Q: What does CCSD(T)//ωB97X-D3(BJ) give for the gas-phase dipolar dissociation e⁻ + OF → O⁺ + F⁻ + e⁻ (remark: not checked against measurements)?
A: The thermochemical threshold energy at 0 K is 12.28 eV.